First-principles data

r²SCAN gives Cu5Si3 (Pbam) a net moment of 0.0 μB/atom.